Calculated properties

## Mo in place of one Si atom 5.3 Å below the Si-terminated ZrSi2(021) surface, axes c < a < b, Mo relaxes off the site
BEEF-vdW on rescaled rev-vdW-DF2 geometries results
remark: the same calculation in rev-vdW-DF2 missed its lab check on pure metals
ΔE_sub (Mo from Mo(s), Si to Si(s)): 2.65 eV

## hafnium oxide HfO₂ (Pca2₁), Cu replacing Hf (Cu(Hf))
r2SCAN results
remark: the spin is unsure
local magnetic moment on the Cu atom in charge state +4, within its PAW sphere: 0.13 μ_B
local magnetic moment on the Cu atom in charge state +1, within its PAW sphere: 0.91 μ_B
local magnetic moment on the Cu atom in charge state -1, within its PAW sphere: 0.92 μ_B
local magnetic moment on the Cu atom in charge state -2, within its PAW sphere: 0.68 μ_B

## Ni (Fm-3m), Li on Ni's site
RPBE results
on-site magnetic moment of the solute: 0.0 μ_B
total magnetization change on defect formation: -1.2 μ_B

## the product complex of the gas-phase reaction Hf(CH3CH(CH3)O)4 + SiH3OH → Hf(CH3CH(CH3)O)3(OSiH3) + CH3CH(CH3)OH, singlet; second reactant: a molecular model of a lone silanol, in its smallest model; surface modeled: silica
ωB97X-D3(BJ) results
entropy difference ΔS vs. free reactants (298 K, 1 bar): -202.4 J/(mol K)
Hirshfeld fragment charge (first reactant): 0.16 e

## indium gallium zinc oxide InGaZnO₄ (P2/m), Cr replacing Ga (Cr(Ga)), with its cations ordered, in its lowest form at each charge
DD-r²SCAN results
remark: the supercell may bias an open shell's anisotropy; not checked against measurements
slope of defect formation energy vs. (001) biaxial tensile strain, charge state +1, Fermi level at VBM: 66 meV/%
slope of defect formation energy vs. tensile strain, uniaxial stress along [100], charge +1, Fermi level at the valence band edge: 10 meV/%

## B3 AlP, Ni replacing Al (Ni(Al))
r²SCAN with HSE06 band edges results
remark: such peaks were too low in GaN; this method missed its lab check on levels
luminescence band maximum for radiative capture of a hole by the defect with charge -1: 0.95 eV

## initially bare wurtzite ZnO(10-10), after adsorbing 4.5 HF per nm², 1.34 nm² cell
r²SCAN+rVV10 results
remark: a rebuilt layer, which a real surface needn't reach; from a provisional projection
arithmetic mean of the H-O ICOHP over added H atoms bonded to 1 O: -9.01 eV
avg. H-O bond order from ICOBI, added H on 1 O: 0.71

## amorphous In-Ga-Zn-O (In:Ga:Zn = 3:1:1), O atom (bonded to 3 In; 2.95 Å from the defect) at interstitial H (charge -1; as H on metal; nearest metals In at 1.7 Å, In at 2.1 Å, In at 3.1 Å, In at 3.5 Å and Ga at 4.0 Å)
r2SCAN results
remark: such values missed their lab check; a learned potential made the glass; usually not the lowest form at this charge; includes a lasting rearrangement of the glass; the sign means little, as η is near 1
C_Q (e²qQ/h) of ¹⁷O: -4.51 MHz
EFG tensor asymmetry: 0.93

## alpha-quartz SiO₂, Pb replacing Si (Pb(Si)), net spin 0 μB at charge 0 and 1 μB at charge -1
HISS results
remark: such values missed their lab check
Franck–Condon relaxation energy in charge state 0 after a vertical transition from charge state -1: 1.75 eV
mean number of phonons emitted (Huang–Rhys factor) on relaxing in charge state 0 from the charge -1 geometry: 81
effective vibrational energy ħΩ of the charge 0 state along the 0/-1 configuration coordinate: 18 meV
Franck–Condon relaxation energy in charge state -1 after a vertical transition from charge state 0: 1.48 eV
mean number of phonons emitted (Huang–Rhys factor) on relaxing in charge state -1 from the charge 0 geometry: 57
effective vibrational energy ħΩ of the charge -1 state along the 0/-1 configuration coordinate: 21 meV

## CdTe (F-43m), extrinsic stacking fault on (111)
HSE06 on r²SCAN geometries results
remark: not checked against measurements
fault energy per unit area: 9.2 mJ/m²

## tungsten carbide WC (P6̄m2), randomly placed N atoms on C sites, 2.9 per 100 lattice sites, or 6% of the C sites
r²SCAN on PBEsol geometries results
approximate W share of the projected DOS at the Fermi level: 96 %
approximate C share of the projected DOS at the Fermi level: 4 %
approximate N share of the projected DOS at the Fermi level: 0.0 %

## HfO₂ (polar orthorhombic, No. 29) doped with Al on 3.12% of cation sites and F on 1.56% of anion sites, stress-free, one quasi-random Hf31AlO63F cell, uniform polarization reversal through the tetragonal structure
r2SCAN results
remark: not checked against measurements; the tetragonal structure is distorted
polarization reversal barrier: 72.3 meV per formula unit
ΔE between final and initial polarization states, E_final − E_initial, with dopants kept on their original sites: 9.9 meV per formula unit
spontaneous polarisation along c, taken as half the switched charge: 48.3 μC cm⁻²